Computed values

1. WO3 [P-421m]: revPBE formation energy per atom -2.02 eV atom⁻¹ [measured: WO3 (P21/c): formation enthalpy -838.6 kJ/mol (298 K)]
2. TaLaO4 [P-4m2]: BLYP (remark: doubtful: it includes the strain energy of another functional's geometry) formation energy per atom -3.04 eV atom⁻¹
3. Ga3Al3Sb4As2 [Pmm2]: PET-OMat-S (machine-learned potential) formation energy per atom -0.21 eV atom⁻¹
4. SnPtS4 [P-3m1]: SevenNet-0 (machine-learned potential) (remark: doubtful: it includes the strain energy of another functional's geometry) formation energy per atom -0.33 eV atom⁻¹
5. Ga2BaH2 [P-3m1]: r2SCAN formation energy per atom -0.55 eV atom⁻¹
6. Sr2HfSnO6 [I4/m]: PBE (remark: doubtful: it includes the strain energy of another functional's geometry) formation energy per atom -2.74 eV atom⁻¹
7. CdMgSe2 [R-3m]: PET-MAD-S 1.6 (machine-learned potential) formation energy per atom -1.05 eV atom⁻¹
8. L21 SnNi2Cu: SevenNet-l3i5 (machine-learned potential) formation energy per atom -0.16 eV atom⁻¹
9. Mn3Ca2O8 [C2/m]: WC formation energy per atom -2.47 eV atom⁻¹
10. SrRb3 [Pm-3m]: LDA formation energy per atom 0.12 eV atom⁻¹
11. Ga4NAs3 [Cmmm]: PET-OMAD-S (machine-learned potential) (remark: doubtful: it relaxed to a cell whose proportions differ from the given one's by over 8%) formation energy per atom 0.13 eV atom⁻¹
12. MoNbSi4 [Amm2]: PET-MAD-S 1.6 (machine-learned potential) (remark: doubtful: it relaxed to a cell whose proportions differ from the given one's by over 8%) formation energy per atom -0.30 eV atom⁻¹
13. Pb2Cs2Cl3Br3 [P-4m2]: PET-OMat-S (machine-learned potential) formation energy per atom -1.56 eV atom⁻¹
14. Sm2Co2InSn3 [Cmcm]: PBE formation energy per atom -0.43 eV atom⁻¹
15. WTaB4 [P-6m2]: r2SCAN (remark: doubtful: it includes the strain energy of another functional's geometry) formation energy per atom -0.50 eV atom⁻¹
16. KLaTi2O6 [P4/mmm]: optB88-vdW (remark: doubtful: it includes the strain energy of another functional's geometry) formation energy per atom -3.40 eV atom⁻¹
17. zinc-blende SiGe [F-43m]: PBE formation energy per atom 0.03 eV atom⁻¹
18. Ti2HfPb3O9 [Cmmm]: PBE (remark: doubtful: it includes the strain energy of another functional's geometry) formation energy per atom -2.31 eV atom⁻¹
19. Co2PBi [P-6m2]: PET-OMat-S (machine-learned potential) formation energy per atom -0.07 eV atom⁻¹
20. Ga2SnTe4, nanosheet: PET-OMat-S (machine-learned potential) formation energy per atom -0.20 eV atom⁻¹
21. CoScTeSe [P3m1]: LDA formation energy per atom -0.84 eV atom⁻¹
22. CuScSSe [Pmm2]: r2SCAN formation energy per atom -1.25 eV atom⁻¹
23. Hf2Ta3C5 [C2/m]: PBE formation energy per atom -0.81 eV atom⁻¹
24. Sn3Pd7Ag2 [P3m1]: MACE-MPA-0 (machine-learned potential) formation energy per atom -0.38 eV atom⁻¹